Within HISS, the point defect $\mathrm{Cd_{Si}}$ in alpha-quartz silicon(IV) oxide (net spin 4 μB at charge +2 and 3 μB at charge +1, in a metastable form at charge +1) (remark: the same atoms are lower as another defect; the spin is unsure; such barriers missed their lab check, and real ones can be far lower) is found to have a classical h⁺ capture barrier (CCD curve crossing, q$_{initial}$ = +1) of 0.07 eV and a ΔE$_b$ for h⁺ capture (Marcus), initial charge state +1 of 0.07 eV.
Within DFT-HSE06, the point defect $\mathrm{Rh_{Al}}$ in sapphire (aluminum(III) oxide) (net spin 2 μB at charge +2 and 1 μB at charge +1) (remark: such barriers missed their lab check, and real ones can be far lower) is found to have a classical h⁺ capture barrier (CCD curve crossing, q$_{initial}$ = +1) of 0.08 eV and a ΔE$_b$ for h⁺ capture (Marcus), initial charge state +1 of 0.08 eV.
Within HISS, the point defect $\mathrm{Rh_{i}}$ in monoclinic hafnium(IV) oxide (net spin 0 μB at charge +3 and 1 μB at charge +2) (remark: a lower electronic state was found; an unsure charge correction; from an extrapolated curve; such barriers missed their lab check, and real ones can be far lower) is found to have a classical electron trapping barrier from configuration-coordinate potential energy curves, defect charge +3 before capture of 0.94 eV.
Al on Si's site next to Au on Si's site in diamond cubic Si (Fd-3m) (net spin 2 μB at charge 0 and 1 μB at charge -1) was studied in HISS (remark: the spin is unsure; from an extrapolated curve; such barriers missed their lab check, and real ones can be far lower), where its classical electron trapping barrier from configuration-coordinate potential energy curves, defect charge 0 before capture equals 0.44 eV and its classical h⁺ capture barrier (CCD curve crossing, q$_{initial}$ = -1) equals 0.73 eV.
Within DFT-HSE06, the point defect $\mathrm{B_{i}}$ in 4H-carborundum (P6$_3$mc) (net spin 0 μB at charge +3 and 1 μB at charge +2, in a metastable form at charge +2) (remark: one vibration describes it poorly; from an extrapolated curve; such barriers missed their lab check, and real ones can be far lower) is found to have a classical electron trapping barrier from configuration-coordinate potential energy curves, defect charge +3 before capture of 0.06 eV, a nonradiative electron capture barrier in the Marcus approximation, charge state +3 before capture of 0.07 eV and a ΔE$_b$ for h⁺ capture (Marcus), initial charge state +2 of 0.02 eV.
The point defect $\mathrm{V_{Si}}$ in sinoite (disilicon dinitride oxide) (net spin 1 μB at charge -1 and 0 μB at charge -2, in a metastable form at charge -1) was studied in HISS (remark: one charge is never the lowest (negative U); such barriers missed their lab check, and real ones can be far lower), where its classical electron trapping barrier from configuration-coordinate potential energy curves, defect charge -1 before capture equals 2.43 eV, its nonradiative electron capture barrier in the Marcus approximation, charge state -1 before capture equals 2.42 eV and its ΔE$_b$ for h⁺ capture (Marcus), initial charge state -2 equals 0.53 eV.
The point defect $\mathrm{Pb_{Ga}}$ in wurtzite gallium mononitride (P6$_3$mc) (net spin 1 μB at charge 0 and 0 μB at charge -1) was studied in DD-r2SCAN (remark: such barriers missed their lab check, and real ones can be far lower), where its classical electron trapping barrier from configuration-coordinate potential energy curves, defect charge 0 before capture equals 0.03 eV and its nonradiative electron capture barrier in the Marcus approximation, charge state 0 before capture equals 0.03 eV.
The point defect $\mathrm{Cr_{Si}}$ in zinc-blende Si$_{0.5}$Ge$_{0.5}$ (an ordered alloy, net spin 2 μB at charge 0 and 3 μB at charge -1) was studied in DD-r2SCAN (remark: may be a broken-symmetry spin state; from an extrapolated curve; such barriers missed their lab check, and real ones can be far lower), where its classical electron trapping barrier from configuration-coordinate potential energy curves, defect charge 0 before capture equals 0.23 eV and its classical h⁺ capture barrier (CCD curve crossing, q$_{initial}$ = -1) equals 0.76 eV.